{"formula": "AlP0.125Sb0.875/Zn0.875Mg0.125Te on InAs(110)", "xc": "HSE06 with spin–orbit coupling", "ΔEv (AlP₀.₁₂₅Sb₀.₈₇₅ relative to Zn₀.₈₇₅Mg₀.₁₂₅Te) [eV]": 0.433, "calculated Eg(AlP₀.₁₂₅Sb₀.₈₇₅) [eV]": 1.444, "calculated Eg(Zn₀.₈₇₅Mg₀.₁₂₅Te) [eV]": 2.029}
{"formula": "Mg0.125Cd0.1875Zn0.6875O/ZnO on ZnO(0001)", "xc": "HSE06 with spin–orbit coupling", "remark": "this method failed a lab check: barrier for holes", "ΔEv (Mg₀.₁₂₅Cd₀.₁₈₇₅Zn₀.₆₈₇₅O relative to ZnO) [eV]": -0.066}
{"formula": "AlN/In0.0625Al0.625Ga0.3125N on AlN(0001)", "xc": "HSE06 with spin–orbit coupling", "remark": "this method failed a lab check: barrier for holes", "ΔEv (AlN relative to In₀.₀₆₂₅Al₀.₆₂₅Ga₀.₃₁₂₅N) [eV]": -0.428}
{"formula": "junction between β-AlGaO₃ and β-Ga₁.₅Al₀.₅O₃ on a (2̄01) β-AlGaO₃ substrate", "xc": "a dielectric-dependent hybrid with spin–orbit coupling", "remark": "this method failed a lab check: barrier for holes", "ΔEv (β-AlGaO3 relative to β-Ga1.5Al0.5O3) [eV]": -0.167}
{"formula": "NaNbO3/Sr0.5Pb0.5Hf0.5Ti0.5O3 on SrTiO3(001)", "xc": "a dielectric-dependent hybrid with spin–orbit coupling", "ΔEv (NaNbO₃ relative to Sr₀.₅Pb₀.₅Hf₀.₅Ti₀.₅O₃) [eV]": -1.138, "calculated Eg(NaNbO₃) [eV]": 3.481, "calculated Eg(Sr₀.₅Pb₀.₅Hf₀.₅Ti₀.₅O₃) [eV]": 3.354}
{"formula": "junction between PbHfO3 and BaSn0.25Hf0.75O3 on a (001) BaSn0.25Hf0.75O3 substrate", "xc": "a dielectric-dependent hybrid with spin–orbit coupling", "ΔEv (PbHfO3 relative to BaSn0.25Hf0.75O3) [eV]": 1.084, "calculated Eg(PbHfO₃) [eV]": 3.042, "calculated Eg(BaHf₀.₇₅Sn₀.₂₅O₃) [eV]": 5.987}
{"formula": "junction between Zn₀.₇₅Cd₀.₂₅S₀.₈₁₂₅Te₀.₁₈₇₅ and Al₀.₈₇₅Ga₀.₁₂₅As₀.₉₃₇₅Sb₀.₀₆₂₅ on a (110) GaAs substrate", "xc": "HSE06 with spin–orbit coupling", "ΔEv (Zn₀.₇₅Cd₀.₂₅S₀.₈₁₂₅Te₀.₁₈₇₅ relative to Al₀.₈₇₅Ga₀.₁₂₅As₀.₉₃₇₅Sb₀.₀₆₂₅) [eV]": -0.685, "calculated Eg(Zn₀.₇₅Cd₀.₂₅S₀.₈₁₂₅Te₀.₁₈₇₅) [eV]": 2.070, "calculated Eg(Al₀.₈₇₅Ga₀.₁₂₅As₀.₉₃₇₅Sb₀.₀₆₂₅) [eV]": 1.759}
{"formula": "junction between β-Ga₂O₃ and β-Al₀.₅In₀.₂₅Ga₁.₂₅O₃ on a (010) β-Al₀.₅In₀.₂₅Ga₁.₂₅O₃ substrate", "xc": "a dielectric-dependent hybrid with spin–orbit coupling", "remark": "this method failed a lab check: barrier for holes", "ΔEv (β-Ga₂O₃ relative to β-Al₀.₅In₀.₂₅Ga₁.₂₅O₃) [eV]": -0.092}
{"formula": "junction between β-AlGa0.75In0.25O3 and β-Ga1.75Al0.25O3 on a (010) β-AlGa0.75In0.25O3 substrate", "xc": "a dielectric-dependent hybrid with spin–orbit coupling", "remark": "this method failed a lab check: barrier for holes", "ΔEv (β-AlGa0.75In0.25O3 relative to β-Ga1.75Al0.25O3) [eV]": -0.123}
{"formula": "junction between La₀.₅Y₀.₅Ga₀.₂₅In₀.₇₅O₃ and LaScO₃ on a (001) La₀.₅Y₀.₅Ga₀.₂₅In₀.₇₅O₃ substrate", "xc": "a dielectric-dependent hybrid with spin–orbit coupling", "ΔEv (La₀.₅Y₀.₅Ga₀.₂₅In₀.₇₅O₃ relative to LaScO₃) [eV]": 0.128, "calculated Eg(La₀.₅Y₀.₅Ga₀.₂₅In₀.₇₅O₃) [eV]": 4.940, "calculated Eg(LaScO₃) [eV]": 6.186}
{"formula": "PbTiO3/AgNbO3 on AgNbO3(001)", "xc": "a dielectric-dependent hybrid with spin–orbit coupling", "ΔEv (PbTiO₃ relative to AgNbO₃) [eV]": 0.256, "calculated Eg(PbTiO₃) [eV]": 2.460, "calculated Eg(AgNbO₃) [eV]": 2.263}
{"formula": "junction between Sr₀.₅Ba₀.₅TiO₃ and CaZrO₃ on a (001) CaZrO₃ substrate", "xc": "a dielectric-dependent hybrid with spin–orbit coupling", "ΔEv (Sr0.5Ba0.5TiO3 relative to CaZrO3) [eV]": 0.822, "calculated Eg(Ba₀.₅Sr₀.₅TiO₃) [eV]": 3.195, "calculated Eg(CaZrO₃) [eV]": 6.155}